Within Stillinger-Weber (force field), Hg2STe (space group I-42d) is found to have a lowest optical phonon at the zone centre (negative if imaginary) of 53.60 cm⁻¹. Ba2SrSc (space group P4mm) was studied in DFT-PBEsol, where its elastic constant C13 equals 10.85 GPa, its elastic constant C33 equals 17.63 GPa, its elastic constant C44 equals 13.64 GPa, its Drude plasma energy (mean over directions) equals 2.034 eV, its Drude plasma energy (in the basal plane) equals 2.049 eV and its Drude plasma energy (along c) equals 2.006 eV. HfSn2S5Se (space group Cm) (-1.5% uniaxial strain along [001]) was studied in DFT (r2SCAN), where its computed smallest direct gap equals 1.183 eV. Within DFT (r2SCAN), CoAlSb (space group F-43m) is found to have a lowest optical phonon at the zone centre (negative if imaginary) of 224.2 cm⁻¹.